GGA-PBEsol run on Hf2Ta2AlC3 in P63/mmc finished: elastic constant C33 = 383.1 GPa, elastic constant C44 = 173.9 GPa, Poisson's ratio (Hill average) = 0.203
HSE run on Y4ZnAl3 in P4/mmm finished: elastic constant C33 = 79.38 GPa, elastic constant C44 = 70.36 GPa, Poisson's ratio (Hill average) = 0.254
GGA-PBEsol run on SrCaTe4 in P4/nbm finished: elastic constant C33 = 56.47 GPa, elastic constant C44 = 22.35 GPa, Poisson's ratio (Hill average) = 0.265
GGA-PBEsol run on Sc5Ru4Pt in P4/mmm finished: elastic constant C33 = 257.8 GPa, elastic constant C44 = 52.84 GPa, Poisson's ratio (Hill average) = 0.325, longitudinal speed of sound in a polycrystal = 5.309 km/s, transverse speed of sound in a polycrystal = 2.704 km/s, elastic Debye temperature = 357.2 K
GGA-PBEsol run on ScRh4 in I4/m finished: elastic constant C33 = 318.5 GPa, elastic constant C44 = 141.4 GPa, Poisson's ratio (Hill average) = 0.286, longitudinal speed of sound in a polycrystal = 5.863 km/s, transverse speed of sound in a polycrystal = 3.208 km/s, elastic Debye temperature = 437.7 K
GGA-PBEsol run on CaHf3N4 in P63/mmc finished: elastic constant C33 = 423.6 GPa, elastic constant C44 = 143.8 GPa, Poisson's ratio (Hill average) = 0.220
GGA-PBEsol run on BaCaZn2Sn2 in P-3m1 finished: elastic constant C33 = 44.10 GPa, elastic constant C44 = 33.75 GPa, Poisson's ratio (Hill average) = 0.215, longitudinal speed of sound in a polycrystal = 3.814 km/s, transverse speed of sound in a polycrystal = 2.298 km/s, elastic Debye temperature = 254.4 K
GGA-PBEsol run on cadmium metastannate in R3c finished: elastic constant C33 = 197.5 GPa, elastic constant C44 = 72.15 GPa, Poisson's ratio (Hill average) = 0.308, longitudinal speed of sound in a polycrystal = 5.901 km/s, transverse speed of sound in a polycrystal = 3.108 km/s, elastic Debye temperature = 446.8 K; vs experiment: CdSnO3 (perovskite structure, Pnma): longitudinal speed of sound = 6.33 km/s (polycrystal), transverse speed of sound = 3.38 km/s (polycrystal)
GGA-PBEsol run on LaPd3In2 in P63/mmc finished: elastic constant C33 = 130.4 GPa, elastic constant C44 = 30.86 GPa, Poisson's ratio (Hill average) = 0.365
GGA-PBEsol run on Cs2K2CdP2 in R-3m finished: elastic constant C33 = 36.31 GPa, elastic constant C44 = 4.74 GPa, Poisson's ratio (Hill average) = 0.312, longitudinal speed of sound in a polycrystal = 2.830 km/s, transverse speed of sound in a polycrystal = 1.478 km/s, elastic Debye temperature = 144.6 K
GGA-PBEsol run on Sc4ZrNi5 in P4/mmm finished: elastic constant C33 = 195.1 GPa, elastic constant C44 = 49.53 GPa, Poisson's ratio (Hill average) = 0.323, longitudinal speed of sound in a polycrystal = 5.476 km/s, transverse speed of sound in a polycrystal = 2.802 km/s, elastic Debye temperature = 375.9 K
GGA-PBEsol run on Mg2PtSn in P4/mmm finished: elastic constant C33 = 84.30 GPa, elastic constant C44 = 15.82 GPa, Poisson's ratio (Hill average) = 0.379, longitudinal speed of sound in a polycrystal = 3.496 km/s, transverse speed of sound in a polycrystal = 1.542 km/s, elastic Debye temperature = 194.1 K